First-principles data

Experimentally, CoNi (Fm-3m) has a saturation moment per atom of 1.2 μB (extrapolated to 0 K and infinite field, magnetic induction). At the PBEsol+SOC level, L10 CoNi shows a magnetic moment per atom of 1.14 μB per atom.
According to DFT-PBEsol, TiTaFeCo (1 1 0) (F-43m, No. 216) (film thickness 8.4 Å) has a magnetic moment per atom of 0.13 μB per atom.
According to DFT-HSE06, Fe3Pt2Ni5 (P4/mmm, No. 123) has a magnetic moment per atom of 1.45 μB per atom.
According to r2SCAN+rVV10, PdCrO4 (1 0 0) (Cmmm, No. 65) (film thickness 9.4 Å) has a magnetic moment per atom of 0.22 μB per atom.